compound	case	functional	remark	result
clean Cu(111) surface	C atom (in C3NiO3; bonded to O and Ni; one of 3 alike) of the adsorbed product of the step Ni(CO)4 → Ni(CO)3* + CO*, adsorbate coverage of 1.14 per nm²	r2SCAN+rVV10	the product may have lower forms	internuclear distance of the carbon-oxygen bond 1.15 Å; internuclear distance of the carbon-nickel bond 1.78 Å; z coordinate relative to the highest non-hydrogen atom of the slab without adsorbate 2.6 Å
monoclinic zirconium oxide	pair made of strontium on the zirconium site and carbon on the oxygen site (SrZr–CO), C1-symmetric defect at the 4-fold O site, q = -2	DFT (r2SCAN)	the structure may be metastable in r2SCAN	d(C–O) at the defect 1.544 Å; total magnetic moment (spin contribution) 0 μB
clean GaAs(110) surface	C atom (bonded to O, and to Ga of the surface) of intact adsorbed CO, adsorbate coverage of 0.74 per nm²	r2SCAN+rVV10	-	internuclear distance of the carbon-oxygen bond 1.13 Å; adsorbate–surface C–Ga bond length 2.17 Å; z coordinate relative to the highest non-hydrogen atom of the slab without adsorbate 1.3 Å
bare NiSi(010), in the setting Pnma, whose b is the shortest axis	C atom (bonded to O and Cr, and to Si and Ni of the surface) of intact adsorbed Cr(CO)6, coverage 0.89 per nm²	r2SCAN+rVV10	the thin slab distorts; the surface is metastable, as it has a lower form; at best metastable, as a reacted form is lower	internuclear distance of the carbon-oxygen bond 1.37 Å; internuclear distance of the carbon-chromium bond 2.10 Å; adsorbate–surface C–Si bond length 1.88 Å; adsorbate–surface C–Ni bond length 2.04 Å; z coordinate relative to the highest non-hydrogen atom of the slab without adsorbate 1.3 Å